Task: estimate the r²SCAN+rVV10 result for Li₅EuGe₂ (R-3m, no. 166) (remark: the magnetic order is undecided).
Answer: maximum local magnetic moment 6.72 Bohr magnetons, net magnetization 0.00 T, abs(P(E_F)) 0.0 % and energy change from FM to the most stable non-FM ordering -1 meV per magnetic atom

Q: What does r²SCAN+U give for Ba3Cr2O8 (C2)?
A: The maximum local magnetic moment is 0.77 Bohr magnetons, the net magnetization is 0.11 T and the energy change from FM to the most stable non-FM ordering is 1 meV per magnetic atom.

Task: estimate the DFT-r2SCAN result for Na₅V₃O₈ (P1, no. 1).
Answer: maximum local magnetic moment 1.33 Bohr magnetons and net magnetization 0.27 T

Q: What does r²SCAN+rVV10 give for Mn₂Ni₂Be (P4/mmm, no. 123)?
A: The maximum local magnetic moment is 3.55 Bohr magnetons, the net magnetization is 0.00 T, the abs(P(E_F)) is 0.0 % and the energy change from FM to the most stable non-FM ordering is -235 meV per magnetic atom.